Simulation summary

adsorbate-free (111) surface of CoSi2 with Si/Co/Si as its top three atomic layers, Cl atom (bonded to W, and to Si of the surface; one of 3 alike) of intact adsorbed WCl5, surface concentration Γ = 0.91 nm⁻² by r2SCAN+rVV10 (remark: may be in another magnetic state; at best metastable, as a reacted form is lower) => r(Cl-W) 2.45 Å, Cl(adsorbate)-Si(surface) bond distance 2.27 Å, Δz above the uppermost heavy atom of the adsorbate-free surface 2.1 Å